r2SCAN gives an O atom (bonded to 2 Ga and 2 Zn; 3.38 Å from the defect) at an O vacancy (charge +2; the missing O was bonded to 1 In, 1 Ga and 1 Zn; nearest metals Zn at 1.7 Å, In at 2.1 Å, Ga at 2.9 Å, Zn at 3.2 Å and Zn at 3.5 Å) in a-InGaZnO4 (cooling rate 270 K/ps) (remark: such values missed their lab check; a learned potential made the glass; includes a lasting rearrangement of the glass) a C_Q (e²qQ/h) of ¹⁷O of -3.63 MHz and a ηQ of 0.63.